{"compound": "ScNiAs", "space_group": "P63mc", "method": "DFT (r2SCAN)", "field gradient Vzz (Sc) [×10²¹ V/m²]": 0.57, "field gradient's asymmetry (Sc)": 0.00, "quadrupole coupling size (Sc) [MHz]": 3.04, "highest NQR line (Sc) [MHz]": 0.652, "field gradient Vzz (Ni) [×10²¹ V/m²]": -0.99, "field gradient's asymmetry (Ni)": 0.00}
{"compound": "Nb8Al", "space_group": "Fmmm", "method": "DFT (r2SCAN)", "bulk modulus [GPa]": 170}
{"compound": "ZnNbTa2", "space_group": "P21/m", "method": "DFT (r2SCAN)", "elastic constant (C44) [GPa]": 45.7, "elastic constant (C55) [GPa]": 64.8, "elastic constant (C66) [GPa]": 64.9, "elastic constant (C15) [GPa]": -2.6, "elastic constant (C25) [GPa]": -15.1, "elastic constant (C35) [GPa]": 16.4}
{"compound": "CsUBS4", "space_group": "P21/m", "method": "DFT (r2SCAN)", "site moments (U) [μB]": 1.92}
{"compound": "CoPuGeH2", "space_group": "Cmcm", "method": "DFT (r2SCAN)", "states at Fermi level with spin-orbit coupling [per eV per atom]": 0.34}
{"compound": "CuYAsO", "space_group": "P4/nmm", "method": "DFT (r2SCAN)", "nearest neighbours (Y–O) [Å]": 2.23, "nearest neighbours (Cu–As) [Å]": 2.42}
{"compound": "MnMgKCl5", "space_group": "C2/c", "method": "r²SCAN+U+rVV10", "electron density of states mass [m_e]": 2.2, "effective density of conduction states at 300 K [per cm³]": 8.2e+19, "distance to the next conduction band of its spin [eV]": 0.02, "hole mass [m_e]": 7.2, "hole density of states mass [m_e]": 7.1, "effective density of valence states at 300 K [per cm³]": 4.7e+20}
{"compound": "NbLiRbF6", "space_group": "P-31c", "method": "DFT (r2SCAN)", "formation energy [eV/atom]": -3.24}
{"compound": "chromium oxide trifluoride", "space_group": "P41", "method": "hybrid DFT (HSE06)", "calculated band gap [eV]": 3.94}
{"compound": "CaNiCu2", "space_group": "R-3m", "method": "DFT (r2SCAN)", "states at the Fermi level per eV per atom of its element (Ca 3d)": 0.25, "states at the Fermi level per eV per atom of its element (Ni 3d)": 0.52, "states at the Fermi level per eV per atom of its element (Cu 3d)": 0.11}
{"compound": "Al4Au4Sr3", "space_group": "Immm", "method": "DFT (r2SCAN)", "width of hyperbolic range [eV]": 0.00, "mean interband ε2 from 800 to 2500 nm": 34}
{"compound": "troilite (ferrous sulfide)", "space_group": "P-62c", "method": "DFT (r2SCAN)", "hole mass (in the ab plane) [m_e]": 7.6, "hole mass (along c) [m_e]": 3.7}